First-principles data

PBEsol predicts that Pb2SSe in P4/mmm has a softest optical mode frequency at q = 0 (negative if unstable) of 16.25 cm^-1.

PBE gives FeCoSi₄ in Cmce a ΔEf of -0.4 eV per atom.

MS2 gives NbWTa₂Ge₈ in Pmmm (remark: doubtful: it includes the strain energy of another functional's geometry) a ΔEf of -0.3 eV per atom.

PET-MAD-S 1.6 (machine-learned potential) gives HfZr₂V₂N₅ in R3̄m ((112̄0) biaxial strain, ε∥ = +4.5%, ε⊥ = 0) a strain energy per atom of 72.80 meV atom⁻¹ and an avg. in-plane stress (+ = tension) of 21.83 GPa.

SevenNet-0 (machine-learned potential) gives Mn₆InSnC₂ in P4/mmm an average volume per atom of 12 A^3/atom.

PBE predicts that Sn₂Pb₃Si₃ in R3m has a ΔEf of 0.3 eV per atom.

PBEsol gives WMoSe₂Te₂ in P6̄m2 a calculated minimum direct band gap of 0.559 eV.

r2SCAN gives SbBiN2O in Cc an average volume per atom of 16 A^3/atom.

LDA gives hexagonal dinickel silicide an a-axis lattice constant of 3.841 Å, a c-axis length of 4.874 Å, a crystal density of 7.757 g/cm³ and a mean nearest-neighbor separation of 2.291 Å. Measurements on Ni2Si (P63/mmc) find a = 3.797, c = 4.898 Å (NiAs type) and a density of 7.91 g/cm³ (θ, hexagonal, high-temperature).

GFN1-xTB (tight binding) predicts that titanium disulfide (TiS₂) in P3̄m1 (-2.4% axial strain in the [11̄00] direction) (remark: doubtful: it relaxed to a cell whose proportions differ from the given one's by over 8%) has a softest optical mode frequency at q = 0 (negative if unstable) of 230.2 cm^-1.

PBEsol predicts that WMo₂S₆ in P3m1 (-1% axial strain in the [112̄0] direction) (remark: doubtful) has a conduction-band effective mass of 0.58 m₀.

PBEsol predicts that La3AlB in Pm-3m has a density of states N(E) averaged over approximately EF ± 0.2 eV of 1.018 states/eV per atom.

SevenNet-0+D3(BJ) (machine-learned potential) predicts that LiBiSn₂O₆ in P4/mmm has a bulk modulus K of 159 GPa.

PET-OMAD-S (machine-learned potential) predicts that hexagonal perovskite cesium magnesium chloride (-1.5% isotropic strain within the (0001) plane) (remark: without LO-TO splitting) has a top zone-centre optical mode of 382 cm^-1.

SevenNet-0 (machine-learned potential) predicts that BaPb₃Al₂Bi₂O₁₂ in I4mm has a softest optical mode frequency at q = 0 (negative if unstable) of -134.1 cm^-1.

PBE predicts that Y₂Cu₉Co₃As₇ in P6̄ has an average volume per atom of 15 A^3/atom.

PBEsol gives ordered Hf₀.₅Ti₀.₅N in P4/mmm a density of states N(E) averaged over approximately EF ± 0.2 eV of 0.416 states/eV per atom and an average electron speed at the Fermi level of 7.257 10⁵ m/s.

PBE gives Ta₂ZnGe in Pmmm (remark: without LO-TO splitting) a top zone-centre optical mode of 223 cm^-1.

r2SCAN gives TiWC in P3m1 (-1% isotropic strain within the (101̄0) plane) a c-axis length of 4.772 Å, a crystal density of 10.90 g/cm³, a mean nearest-neighbor separation of 2.108 Å, a shortest bond length from Ti to its first coordination sphere of 2.101 Å, a longest Ti–X distance (X = first-shell neighbor) of 2.118 Å and an εzz (z normal to the (101̄0) plane) of 0.745 %.

PBEsol gives KNbO3 in Amm2 (+2% biaxial strain in the (100) plane) a longest Nb–X distance (X = first-shell neighbor) of 2.245 Å and an εzz (z normal to the (100) plane) of -1.007 %.

LDA gives Sn2S3Se in P3m1 (at 1.5 GPa) (remark: doubtful) a density of states N(E) averaged over approximately EF ± 0.2 eV of 0.281 states/eV per atom.

GLLB-SC gives tetragonal perovskite SZO a calculated minimum direct band gap of 6.750 eV.

LDA predicts that a free-standing 2D crystal of zirconium dichloride (ZrCl₂) has a ΔEf of -1.9 eV per atom.

r2SCAN predicts that ordered Ga₀.₅Al₀.₅P in Pmn2₁ (remark: doubtful) has a conduction-band effective mass of 0.35 m₀.

PBE predicts that TiV in R-3m has an average volume per atom of 15 A^3/atom.

PBE predicts that PtNi₃Ge₂Si₂ in Pm (-0.5% axial strain in the [010] direction) has a density of states N(E) averaged over approximately EF ± 0.4 eV of 0.305 states/eV per atom.

GLLB-SC predicts that Ba2TiSnO6 in Amm2 (+0.8% uniaxial strain along [100]) has a calculated E_gap of 4.4 eV.

GW (G₀W₀@LDA) predicts that α-cesium chloride (P = 1.5 GPa) has a calculated E_gap of 7.8 eV. In experiments on CsCl (Pm-3m) at ambient pressure, the band gap is 8.0 eV.

mBJ predicts that Na₂H₄NiSe₂O₁₀ in P1̄ (+1% isotropic strain within the (100) plane) has a magnetic moment per atom of 0.1 μ_B/atom.

PBE predicts that NiCu₄Zn₅ in P4/mmm has an a-axis lattice constant of 2.723 Å, a c-axis length of 17.39 Å, a crystal density of 8.236 g/cm³, a mean nearest-neighbor separation of 2.584 Å, a shortest bond length from Zn to its first coordination sphere of 2.526 Å and a longest Zn–X distance (X = first-shell neighbor) of 2.723 Å.

r2SCAN+D3(BJ) predicts that wurtzite cadmium telluride has a polycrystalline shear modulus in the Voigt-Reuss-Hill approximation of 13.40 GPa, a Young's modulus E in the Hill approximation of 36.34 GPa, a C11 of 60.92 GPa, a C12 of 35.51 GPa and a C13 of 28.74 GPa. In the lab, CdTe (F-43m) shows a shear modulus of 14.2 GPa. In the lab, CdTe (zincblende, F-43m) shows a Young's modulus of 37 GPa.

SevenNet-0 (machine-learned potential) gives MgCo2O3 in Imm2 (remark: not the ground state) a softest optical mode frequency at q = 0 (negative if unstable) of 96.71 cm^-1.